Calculated properties

r²SCAN run on rh-indium oxide, -4.5% uniaxial strain along [1-100], other dimensions held finished: E(ε) − E(0) = 26.62 meV atom⁻¹, uniaxial tensile stress (negative in compression) = -14.70 GPa
GGA-PBEsol run on AuNiSn8 (space group C222), -2% biaxial strain in the (001) plane (remark: doubtful) finished: E(ε) − E(0) = 9.140 meV atom⁻¹
GFN1-xTB (tight binding) run on ordered Si0.5Sn0.5 (space group I-4), -0.8% biaxial strain in the (001) plane finished: E(ε) − E(0) = 0.628 meV atom⁻¹, avg. in-plane stress (+ = tension) = -0.445 GPa
rVV10 run on C6H8N10O10 (space group P-1), +1% biaxial strain in the (001) plane, other dimensions held finished: E(ε) − E(0) = 0.389 meV atom⁻¹, avg. in-plane stress (+ = tension) = 0.609 GPa
rVV10 run on C16H10ZnN4O2 (space group P-1), +2.4% uniaxial strain along [100], other dimensions held finished: E(ε) − E(0) = 0.276 meV atom⁻¹, uniaxial tensile stress (negative in compression) = 0.370 GPa
PET-OMat-S (machine-learned potential) run on LaMnSbO6 (space group P312), +2% biaxial strain in the (0001) plane, other dimensions held finished: E(ε) − E(0) = 11.49 meV atom⁻¹, avg. in-plane stress (+ = tension) = 6.458 GPa
PET-OMAD-S+D3(BJ) (machine-learned potential) run on ordered Cd0.5Zn0.5S (space group P3m1), +1% biaxial strain in the (0001) plane finished: E(ε) − E(0) = 1.535 meV atom⁻¹, avg. in-plane stress (+ = tension) = 1.131 GPa
r²SCAN run on Ag3CuLaSi2 (space group Amm2), +3% biaxial strain in the (001) plane (remark: doubtful) finished: E(ε) − E(0) = 10.99 meV atom⁻¹